Calculated properties

1. hydroxylated α-quartz SiO2(0001) (9.7 geminal silanols/nm²), etch step (*O)2Si(OH)2 + H2O(g) + H2O(g) → (*O)Si(OH)3 + *OH + H2O(g) (H2O breaking the Si-O back bond, with a second H2O as the proton's relay), simulation box with 1.44 nm² in-plane area: r2SCAN+rVV10 change in the cell's outward dipole (after the step, with any gaseous product gone, from the surface before the step) 0.06 e Å
2. Si(110):H (1 H per top Si), etch step (*Si)(*SiH)2SiH + CF2(g) → (*Si)(*SiH)SiH-CF2-*SiH (CF2 inserting into the Si-Si chain bond), simulation box with 1.25 nm² in-plane area: r2SCAN+rVV10 change in the cell's outward dipole (at the transition state, from the surface before the step) 0.01 e Å, Hirshfeld charge of the reacting C atom (at the transition state) 0.12 e, change in the cell's outward dipole (with the products adsorbed, from the surface before the step) -0.27 e Å
3. Ge(111), with one H on each top Ge atom, etch step (*Ge)SiH2F + H2O(g) → *GeH + SiH2F(OH)(g) (H2O breaking the last Si-Ge back bond), 1.25 nm² cell: r2SCAN+rVV10 change in the cell's outward dipole (at the transition state, from the surface before the step) 0.24 e Å, Hirshfeld charge of the reacting Ge atom (at the transition state) -0.08 e, Hirshfeld charge of the reacting Si atom (at the transition state) 0.45 e, Hirshfeld charge of the reacting O atom (at the transition state) -0.12 e, Hirshfeld charge of the reacting H atom (at the transition state) 0.11 e, change in the cell's outward dipole (after the step, with any gaseous product gone, from the surface before the step) 0.07 e Å